DFT results

GFN1-xTB (tight binding) gives CuPt-ordered GaAlAs2 in R3m (-4.5% uniaxial strain along [0001], other dimensions held) a strain energy per atom of 17.09 meV/atom and a longitudinal stress in uniaxial tension (+) or compression (−) of -5.486 GPa.
vdW-DF gives Pb4Sn3Se7 in R-3m, rhombohedral (ε_biax = -2% in the (0001) plane) a strain energy per atom of 5.697 meV/atom and a mean in-plane stress σ∥ (positive = tensile) of -1.484 GPa.
PBE predicts that CdZnSSe in P3m1, trigonal (ε_biax = -0.5% in the (0001) plane) has a strain energy per atom of 0.516 meV/atom and a mean in-plane stress σ∥ (positive = tensile) of -0.506 GPa.
EAM (force field) gives Fe3Ni4 in C2/m, monoclinic (ε_biax = -2% in the (100) plane) a strain energy per atom of 11.75 meV/atom and a mean in-plane stress σ∥ (positive = tensile) of -9.278 GPa.
GFN1-xTB (tight binding) predicts that ordered Ga0.75Al0.25N in Cm, monoclinic (ε_biax = +1% in the (001) plane) has a strain energy per atom of 1.371 meV/atom and a mean in-plane stress σ∥ (positive = tensile) of 1.700 GPa.
MACE-MPA-0+D3(BJ) (machine-learned potential) gives Sn3S4Se2 in P-3m1 (+1.5% biaxial strain in the (0001) plane) a strain energy per atom of 4.782 meV/atom and a mean in-plane stress σ∥ (positive = tensile) of 2.080 GPa.
PET-MAD-S 1.6 (machine-learned potential) gives IrPd2NiGe2 in P-4m2, tetragonal (under uniaxial strain of -0.8% in the [001] direction) a strain energy per atom of 0.647 meV/atom and a longitudinal stress in uniaxial tension (+) or compression (−) of -1.892 GPa.
GFN1-xTB (tight binding) gives AlB5N6 in P-62m, hexagonal (under uniaxial strain of +3% in the [1-100] direction) a strain energy per atom of 14.83 meV/atom and a longitudinal stress in uniaxial tension (+) or compression (−) of 15.36 GPa.
PET-MAD-S 1.6 (machine-learned potential) predicts that Hf2ZrTiO8 in Cmm2, orthorhombic ([100] axis strained by -3%, remaining dimensions unchanged) has a strain energy per atom of 16.54 meV/atom and a longitudinal stress in uniaxial tension (+) or compression (−) of -15.20 GPa.
PET-OMat-S (machine-learned potential) gives CoNiSi4 in R-3m, rhombohedral (ε_biax = +1% in the (0001) plane) a strain energy per atom of 1.850 meV/atom and a mean in-plane stress σ∥ (positive = tensile) of 2.307 GPa.
PET-OMAD-S (machine-learned potential) gives Ti3V2Si3 in P63/mcm, hexagonal (ε_biax = -1% in the (10-10) plane) a strain energy per atom of 2.714 meV/atom and a mean in-plane stress σ∥ (positive = tensile) of -3.110 GPa.
PBEsol gives CoAl in P213 (+4.5% biaxial strain in the (111) plane, other dimensions held) (remark: doubtful) a strain energy per atom of 53.56 meV/atom.
PBE gives Ga4Al3P7 in R3m, rhombohedral (ε_biax = -1% in the (0001) plane) a strain energy per atom of 2.568 meV/atom and a mean in-plane stress σ∥ (positive = tensile) of -1.867 GPa.
GFN1-xTB (tight binding) gives ordered Ga0.75Al0.25As in Amm2, orthorhombic (under uniaxial strain of -1.5% in the [001] direction) a strain energy per atom of 0.839 meV/atom and a longitudinal stress in uniaxial tension (+) or compression (−) of -0.768 GPa.
SevenNet-0 (machine-learned potential) predicts that ordered In0.2Ga0.8P in Imm2, orthorhombic (under uniaxial strain of +1.5% in the [100] direction) has a strain energy per atom of 1.186 meV/atom and a longitudinal stress in uniaxial tension (+) or compression (−) of 1.171 GPa.
revPBE gives K4ZnP2 in R-3m, rhombohedral (ε_biax = +0.5% in the (0001) plane) a strain energy per atom of 0.285 meV/atom and a mean in-plane stress σ∥ (positive = tensile) of 0.237 GPa.
PET-OMAD-S (machine-learned potential) gives Ba3Al2Si2 in Immm, orthorhombic ((001)-plane biaxial strain: +1%, cell clamped out of plane) a strain energy per atom of 1.634 meV/atom and a mean in-plane stress σ∥ (positive = tensile) of 0.827 GPa.
SevenNet-0 (machine-learned potential) predicts that CoNi3Si2 in Pmc21 (+3% shear strain between [100] and [010]) has a strain energy per atom of 1.543 meV/atom and a tangential stress of 1.537 GPa.
SevenNet-0 (machine-learned potential) gives a 2D slab of HfTaSe2Te2 (uniaxially strained by +4% along a shortest lattice vector) a strain energy per atom of 5.515 meV/atom and a uniaxial membrane stress (negative in compression) of 1.087 N/m.
PBEsol gives In5GaN6 in P3m1, trigonal ([11-20] axis strained by -3%, remaining dimensions unchanged) a strain energy per atom of 9.703 meV/atom and a longitudinal stress in uniaxial tension (+) or compression (−) of -6.930 GPa.
SevenNet-0 (machine-learned potential) predicts that Ni3Cu3Sn2 in Pmm2 (+1.2% uniaxial strain along [001]) has a strain energy per atom of 0.452 meV/atom and a longitudinal stress in uniaxial tension (+) or compression (−) of 0.884 GPa.
GFN1-xTB (tight binding) predicts that ordered Si0.5Ge0.25Sn0.25 in P-4m2, tetragonal ((110)-plane biaxial strain: +1%, cell clamped out of plane) has a strain energy per atom of 2.438 meV/atom and a mean in-plane stress σ∥ (positive = tensile) of 1.537 GPa.
rev-vdW-DF2 gives BN in Fmm2 (-1% uniaxial strain along [001]) a strain energy per atom of 2.454 meV/atom and a longitudinal stress in uniaxial tension (+) or compression (−) of -8.535 GPa.
rigid-ion Morse (force field) gives Sr7CaTi8O24 in Pm-3m, cubic ((111)-plane biaxial strain: +1%, cell clamped out of plane) a strain energy per atom of 3.079 meV/atom and a mean in-plane stress σ∥ (positive = tensile) of 4.015 GPa.